DFT results

r2SCAN-D4//ωB97X-D3(BJ) predicts that gaseous Ru(NH2)2Cl2(CO)2 has an energy of the triplet relative to the singlet of 46.3 kJ/mol. PW6B95-D3(BJ)//ωB97X-V predicts that gaseous Ni(NH2)2Cl2 (remark: spin-contaminated; a species has a lower, rearranged form) has an energy of the triplet relative to the singlet of 2.2 kJ/mol and an energy of the quintet relative to the singlet of 36.4 kJ/mol. PW6B95-D3(BJ)//ωB97X-D3(BJ) gives gaseous Ru(CH3N(CH3)NH)Cl3 (remark: a ground state's spin is unsure) an energy of the triplet relative to the singlet of 4.4 kJ/mol.